Calculated properties

Q: What does HSE06 give for interstitial H next to interstitial H in HfO2 (Pca21) (charge +1, spin 1/2, about C1 symmetry, nucleus: O with 4 Hf at 2.11 to 2.29 Å, 2.66 Å from the atom with the most spin) (remark: this charge is never the stable one; the electron may be partly the host's own)?
A: The net p-electron spin within the atom's projector augmented-wave sphere is 0.034 electrons.

Task: estimate the HSE06 result for Si_i in α-quartz silica (charge +1, spin 1/2, about C1 symmetry, nucleus: O with 2 Si at 1.60 to 1.64 Å, 2.78 Å from the atom with the most spin) (remark: the state is in doubt).
Answer: net p-electron spin within the atom's projector augmented-wave sphere 0.032 electrons

Q: What does HSE06 give for interstitial O in α-Al2O3 (R-3c) (charge +2, spin 1, about C1 symmetry, nucleus: O with 4 Al at 1.83 to 2.04 Å, 4.7 Å from the atom with the most spin) (remark: a lower, rearranged state exists; the ground state is unsure)?
A: The net p-electron spin within the atom's projector augmented-wave sphere is 0.038 electrons.

Q: What does HSE06 give for As_O in monoclinic zirconium dioxide (charge 0, spin 1/2, on the O site with 3 Zr at a mean 2.09 Å, about C1 symmetry, nucleus: O with 4 Zr at 2.14 to 2.36 Å, 3.02 Å from the atom with the most spin) (remark: this charge is never the stable one)?
A: The net p-electron spin within the atom's projector augmented-wave sphere is 0.015 electrons.

Task: estimate the HSE06 result for an O_N-V_N pair in sinoite (disilicon dinitride oxide) (charge +1, spin 1/2, about C1 symmetry, nucleus: O with 2 Si at 1.61 to 1.64 Å, 1.61 Å from the atom with the most spin) (remark: this charge is never the stable one).
Answer: net p-electron spin within the atom's projector augmented-wave sphere 0.052 electrons

Q: What does HSE06 give for an Al_Si-H_i pair in beta-silicon nitride (charge -1, spin 1/2, about Cs symmetry, nucleus: N with 3 Si at 1.74 Å, 2.51 Å from the atom with the most spin) (remark: this charge is never the stable one)?
A: The net p-electron spin within the atom's projector augmented-wave sphere is 0.025 electrons.

Task: estimate the HSE06 result for a Si_Ga-Zn_Ga pair in IGZO (P2/m, no. 10) (Ga and Zn ordered in rows, charge +1, spin 1/2, about C1 symmetry, nucleus: O with 2 Ga at 1.91 to 2.14 Å and 2 Zn at 1.98 to 2.01 Å, 2.64 Å from the atom with the most spin).
Answer: net p-electron spin within the atom's projector augmented-wave sphere 0.057 electrons

Q: What does HSE06 give for O_i in gallium nitride (charge -1, spin 1/2, about Cs symmetry, nucleus: N with 4 Ga at 1.91 to 2.00 Å, 2.55 Å from the atom with the most spin) (remark: this charge is never the stable one)?
A: The net p-electron spin within the atom's projector augmented-wave sphere is 0.063 electrons.

Q: What does HSE06 give for Cu_Hf in ordered Hf0.5Zr0.5O2 (Pc, no. 7) (polar orthorhombic phase, Hf and Zr in alternate (001) planes, charge 0, spin 3/2, about C1 symmetry, nucleus: O with 1 Cu at 2.05 Å, 2 Zr at 2.13 to 2.33 Å and 1 Hf at 2.24 Å, 2.05 Å from the atom with the most spin) (remark: a lower, rearranged state exists)?
A: The net p-electron spin within the atom's projector augmented-wave sphere is 0.122 electrons.

Q: What does HSE06 give for an O_C-H_i pair in 4H-silicon carbide (4H polytype, charge 0, spin 1/2, on the quasi-cubic site of C, about C1 symmetry, nucleus: O with 2 Si at 1.64 to 1.65 Å, part of the defect, 2.61 Å from the atom with the most spin) (remark: this charge is never the stable one)?
A: The net p-electron spin within the atom's projector augmented-wave sphere is 0.034 electrons.

Task: estimate the HSE06 result for V_Si in zircon-type hafnium silicate (charge +1, spin 3/2, about Cs symmetry, nucleus: O with 2 Hf at 2.06 to 2.12 Å and 1 O at 2.19 Å, with the most spin) (remark: this charge is never the stable one; a lower, rearranged state exists; the state is in doubt; the ground state is unsure).
Answer: net p-electron spin within the atom's projector augmented-wave sphere 0.697 electrons